α-Al2O3 [R-3c], Ga on Al's site next to interstitial Cu, charge +2, spin 1/2, about C1 symmetry, nucleus: O with 4 Al at 1.90 to 2.10 Å and 1 Cu at 2.00 Å, 2.0 Å from the atom with the most spin by hybrid DFT (HSE06) → ¹⁷O A-tensor eigenvalue of smallest magnitude -8.35 MHz, ¹⁷O HFC principal value Aii (second largest in magnitude) -8.44 MHz, oxygen-17 hyperfine interaction tensor eigenvalue farthest from zero -34.1 MHz, core spin-polarisation contribution to A_iso(¹⁷O) 6.19 MHz
monoclinic ZrO2 [#14], F_i-Nb_Zr pair, charge -2, spin 1, about C1 symmetry, nucleus: O with 2 Zr at 2.01 to 2.03 Å and 1 Nb at 2.10 Å, 2.1 Å from the atom with the most spin by hybrid DFT (HSE06) → ¹⁷O A-tensor eigenvalue of smallest magnitude 1.33 MHz, ¹⁷O HFC principal value Aii (second largest in magnitude) 3.11 MHz, oxygen-17 hyperfine interaction tensor eigenvalue farthest from zero 5.89 MHz, core spin-polarisation contribution to A_iso(¹⁷O) 0.69 MHz
MgO [Fm-3m], F on O's site next to F on O's site, charge +1, spin 1/2, about D2h symmetry, nucleus: O with 6 Mg at 2.09 to 2.10 Å, 4.66 Å from the atom with the most spin, mean of 8 alike by hybrid DFT (HSE06) (remark: this charge is never the stable one) → ¹⁷O A-tensor eigenvalue of smallest magnitude -10.2 MHz, ¹⁷O HFC principal value Aii (second largest in magnitude) -10.2 MHz, oxygen-17 hyperfine interaction tensor eigenvalue farthest from zero -10.5 MHz, core spin-polarisation contribution to A_iso(¹⁷O) -0.20 MHz
baddeleyite-type HfO2, Sc_Hf-Sc_Hf pair, charge -1, spin 1/2, about C1 symmetry, nucleus: O with 3 Hf at 2.04 to 2.18 Å, 2.71 Å from the atom with the most spin by hybrid DFT (HSE06) (remark: this charge is never the stable one) → ¹⁷O A-tensor eigenvalue of smallest magnitude -2.15 MHz, ¹⁷O HFC principal value Aii (second largest in magnitude) -2.56 MHz, oxygen-17 hyperfine interaction tensor eigenvalue farthest from zero -27.6 MHz, core spin-polarisation contribution to A_iso(¹⁷O) 6.97 MHz
α-quartz SiO2, Ga_Si-As_Si pair, charge -1, spin 1/2, about C1 symmetry, nucleus: O with 1 As at 1.69 Å and 1 Ga at 1.82 Å, 1.69 Å from the atom with the most spin by hybrid DFT (HSE06) (remark: this charge is never the stable one) → ¹⁷O A-tensor eigenvalue of smallest magnitude -30.6 MHz, ¹⁷O HFC principal value Aii (second largest in magnitude) -30.9 MHz, oxygen-17 hyperfine interaction tensor eigenvalue farthest from zero -50.5 MHz, core spin-polarisation contribution to A_iso(¹⁷O) 3.48 MHz
ordered Hf0.5Zr0.5O2 [#7], H_i-Mg_Hf pair, polar orthorhombic phase, Hf and Zr in alternate (001) planes, charge 0, spin 1/2, about C1 symmetry, nucleus: O with 2 Hf at 2.02 to 2.22 Å and 1 Zr at 2.17 Å, 2.59 Å from the atom with the most spin by hybrid DFT (HSE06) (remark: this charge is never the stable one) → ¹⁷O A-tensor eigenvalue of smallest magnitude -1.53 MHz, ¹⁷O HFC principal value Aii (second largest in magnitude) -1.75 MHz, oxygen-17 hyperfine interaction tensor eigenvalue farthest from zero -39.2 MHz, core spin-polarisation contribution to A_iso(¹⁷O) 10.5 MHz